formula & space group & system & functional & remark & result \\
\hline
Li2CdSnTe4 & I-4, tetragonal & - & PBEsol+D3 & - & formation energy -0.49 eV/atom \\
Mg5CdO6 & P-6m2, hexagonal & using the Mg5ZnO6 cell parameters & r²SCAN & - & onset of strong absorption (10 per μm) 5.371 eV; reflectance at 589 nm 8.198 %; refractive index at 589 nm 1.802; extinction coefficient at 589 nm 0.001; refractive index at 193 nm 1.863; extinction coefficient at 193 nm 0.316 \\
HfWTi2C4 & R3m, rhombohedral & using the TaWTi2C4 cell parameters & AM05 & - & density of states within about 0.2 eV of the Fermi level 0.258 states/eV per atom \\
CaLuGaSi & Amm2, orthorhombic & - & DFT-LDA & doubtful & mean Fermi velocity 2.999 10⁵ m/s \\
BiSeCl & P2_1/m, monoclinic & - & HSE06+D3(BJ) & - & volume 28.5 Å³/atom \\
Co3PdN & Pm-3m & - & r²SCAN & - & net magnetic moment 1.13 μB/atom \\
Ba2Cu3S5 & Cmmm, orthorhombic & +2% (001) biaxial strain & HSE & - & density of states within about 0.2 eV of the Fermi level 0.225 states/eV per atom; energy relative to the unstrained cell 8.288 meV/atom; mean in-plane stress, positive in tension 2.630 GPa \\
BaSrTlTaO6 & F-43m, cubic & - & DFT-LDA & - & mean electronic relative permittivity 5.135; long-wavelength refractive index (mean over directions) 2.266; birefringence (extraordinary less ordinary index) 0.000 \\
PtIr2Cu3 & P-6m2, hexagonal & - & GGA-PBEsol & - & density of states within about 0.2 eV of the Fermi level 1.087 states/eV per atom; shear modulus (Hill average) 89.35 GPa; Young's modulus (Hill average) 239.8 GPa; elastic constant C11 442.3 GPa; elastic constant C12 211.7 GPa; elastic constant C13 152.8 GPa \\
NbMo2 & Cmmm, orthorhombic & - & HISS & - & theoretical band gap 0.00 eV \\
ordered In0.5Ga0.5As & I-42d, tetragonal & - & BEEF-vdW & - & volume 27.0 Å³/atom \\
Ag2NbAsO6 & P-1, triclinic & - & GGA-PBEsol & - & hole mass (harmonic mean over directions) 2.496 m_e; shear modulus (Hill average) 20.95 GPa; Young's modulus (Hill average) 56.54 GPa; Poisson's ratio (Hill average) 0.350; longitudinal speed of sound in a polycrystal 4.035 km/s \\